{"formula": "C₁₃H₉CdN₅S₅", "sg": "P1̄", "xc": "r2SCAN+rVV10", "elastic constant (C11) [GPa]": 10.5, "elastic constant (C12) [GPa]": 11.7, "elastic constant (C13) [GPa]": 8.1, "elastic constant (C22) [GPa]": 24.8, "elastic constant (C23) [GPa]": 9.1, "elastic constant (C33) [GPa]": 21.3}
{"formula": "Lu₂O₂Se", "sg": "P3̄m1", "xc": "r²SCAN", "nearest neighbours (Lu–O) [Å]": 2.23, "nearest neighbours (Lu–Se) [Å]": 2.91}
{"formula": "PdPt₉Ga₂", "sg": "P4/mmm", "xc": "r²SCAN", "electrons per atom (filled shells, Ga 4p)": 2.1, "band centre from the Fermi level (filled shells, Ga 4p) [eV]": -5.10}
{"formula": "Zn₂AuTe₃", "sg": "Cc", "xc": "r2SCAN+rVV10", "mean Bader charge (Zn) [e]": 0.55, "mean Bader charge (Au) [e]": -0.24, "mean Bader charge (Te) [e]": -0.29}
{"formula": "CaLa₂Rh₂", "sg": "P4/mbm", "xc": "r²SCAN", "interband ε2 (3 eV)": 14, "interband ε2 (5 eV)": 4.8}
{"formula": "LaIr₄Zn", "sg": "P6̄m2", "case": "193Ir Mössbauer spectrum", "xc": "r²SCAN", "mean isomer shift against Ir metal [mm/s]": 0.89}
{"formula": "Y5Ag4Au", "sg": "P4/mmm", "xc": "r²SCAN", "width of hyperbolic range [eV]": 0.00, "mean interband ε2 from 800 to 2500 nm": 28}
{"formula": "Sr₃Ni₄Cu₄", "sg": "I4̄3m", "xc": "r²SCAN", "colour CIELAB (L*)": 79, "colour CIELAB (a*)": 3, "colour CIELAB (b*)": -1, "colour CIELAB (C*)": 3}
{"formula": "ScZr5C6", "sg": "C2/m", "xc": "r²SCAN", "electrons per atom (filled shells, Sc 3d)": 1.8, "electrons per atom (filled shells, Zr 4d)": 2.7, "electrons per atom (filled shells, C 2p)": 3.3, "band centre from the Fermi level (filled shells, C 2p) [eV]": -2.05}
{"formula": "InNb₆Te₃Se₅", "sg": "P6̄", "xc": "r²SCAN", "reflectance (450 nm) [%]": 42, "reflectance (550 nm) [%]": 44, "reflectance (633 nm) [%]": 45, "reflectance (650 nm) [%]": 45}
{"formula": "Cs₂Pa₂USe₆", "sg": "C2/m", "xc": "r2SCAN+rVV10", "states at the Fermi level per eV per atom of its element (Pa 6d)": 0.33, "states at the Fermi level per eV per atom of its element (Pa 5f)": 0.85, "states at the Fermi level per eV per atom of its element (U 6d)": 0.17, "states at the Fermi level per eV per atom of its element (U 5f)": 0.12, "states at the Fermi level per eV per atom of its element (Se 4p)": 0.025}
{"formula": "KInPaCl6", "sg": "P-31c", "xc": "r2SCAN+rVV10", "site moments (Pa) [μB]": 0.93}
{"formula": "Sc3Au11", "sg": "Immm", "xc": "r²SCAN", "plasma frequency [eV]": 4.03, "rms Fermi velocity [×10⁵ m/s]": 5.02, "resistivity times mean free path [×10⁻¹⁶ Ω m²]": 16.6, "lowest plasma frequency [eV]": 3.79, "highest plasma frequency [eV]": 4.33, "resistivity times mean free path along best axis [×10⁻¹⁶ Ω m²]": 15.0}
{"formula": "Tl2AgCuBr5", "sg": "Cmc21", "xc": "r2SCAN+U+rVV10", "volume [Å³ per atom]": 27.6}
{"formula": "Ca₃Pt₇Al₂", "sg": "R3̄m", "xc": "r²SCAN", "interband ε2 (0.5 eV)": 77, "interband ε2 (0.75 eV)": 66, "interband ε2 (1 eV)": 52, "interband ε2 (1.25 eV)": 39, "interband ε2 (1.5 eV)": 25, "interband ε2 (2 eV)": 21}
{"formula": "LaAg₇Ga₅", "sg": "Imm2", "xc": "r²SCAN", "volume [Å³ per atom]": 18.1}
{"formula": "HfNiRhPt", "sg": "Pmmm", "xc": "r²SCAN", "absorption of a small sphere in water (400 to 700 nm) [μm²/μm³]": 7.1, "absorption of a small sphere in water (700 to 1350 nm) [μm²/μm³]": 3.7}
{"formula": "Ta₂WSe₆", "sg": "C2/m", "xc": "r2SCAN+rVV10", "permittivity at 633 nm (ε1)": 12, "permittivity at 633 nm (ε2)": 8.0}
{"formula": "C₄₀H₂₈O₂P₂", "sg": "P1̄", "xc": "r²SCAN", "r2SCAN gap without the coupling [eV]": 2.47}
{"formula": "YRhSn₃", "sg": "I4mm", "xc": "r²SCAN", "interband ε2 (3 eV)": 16, "interband ε2 (5 eV)": 8.4}
{"formula": "Be₃Mn₄Ge₃O₁₂S", "sg": "P4̄3n", "xc": "r2SCAN+U", "bulk modulus [GPa]": 111}
{"formula": "Y₄BS₃", "sg": "Cmmm", "xc": "r²SCAN", "absorption of a small sphere in water (400 to 700 nm) [μm²/μm³]": 22, "absorption of a small sphere in water (700 to 1350 nm) [μm²/μm³]": 11}
{"formula": "Zr₃RuO", "sg": "Cmcm", "xc": "r²SCAN", "states at the Fermi level [per eV per atom]": 0.49}
{"formula": "Pt4Zn4Ga3", "sg": "Immm", "xc": "r²SCAN", "mean Bader basin volume (Pt) [Å³]": 20.3, "mean Bader basin volume (Zn) [Å³]": 13.2, "mean Bader basin volume (Ga) [Å³]": 12.4}